DFT results

Crystal	Symmetry	Functional	Result
C17H13ClN4O	P-1, #2	r²SCAN+SOC	magnitude of the valence-band spin splitting 0.00 meV; valence-band spin-splitting constant 0.00 eV Å; spin-splitting energy ΔE (CB) 0.00 meV; spin-splitting parameter α of the conduction band 0.00 eV Å
C-type La2O3	-	r²SCAN+SOC	magnitude of the valence-band spin splitting 0.00 meV; valence-band spin-splitting constant 0.00 eV Å; spin-splitting energy ΔE (CB) 0.00 meV; spin-splitting parameter α of the conduction band 0.00 eV Å
Ca2ZrTiN4	P2/m, #10	r²SCAN+SOC	magnitude of the valence-band spin splitting 0.00 meV; valence-band spin-splitting constant 0.00 eV Å; spin-splitting energy ΔE (CB) 0.00 meV; spin-splitting parameter α of the conduction band 0.00 eV Å
RbPdVS4	I4/mcm, #140	r²SCAN+SOC	magnitude of the valence-band spin splitting 0.00 meV; valence-band spin-splitting constant 0.00 eV Å; spin-splitting energy ΔE (CB) 0.00 meV; spin-splitting parameter α of the conduction band 0.00 eV Å
Li2BeSiS4	I-4, #82	r²SCAN+SOC	magnitude of the valence-band spin splitting 0.00 meV; valence-band spin-splitting constant 0.05 eV Å; spin-splitting energy ΔE (CB) 0.00 meV
GaSiPS	P3m1, #156	r²SCAN+SOC	magnitude of the valence-band spin splitting 0.00 meV; spin-splitting energy ΔE (CB) 0.00 meV
Bi2Cu2Al2S3Cl8	P63/m, #176	r²SCAN+SOC	magnitude of the valence-band spin splitting 0.00 meV; valence-band spin-splitting constant 0.00 eV Å; spin-splitting energy ΔE (CB) 0.00 meV; spin-splitting parameter α of the conduction band 0.00 eV Å
K2Sn3Cl8	C2/m, #12	r²SCAN+SOC	magnitude of the valence-band spin splitting 0.00 meV; valence-band spin-splitting constant 0.00 eV Å; spin-splitting energy ΔE (CB) 0.00 meV; spin-splitting parameter α of the conduction band 0.00 eV Å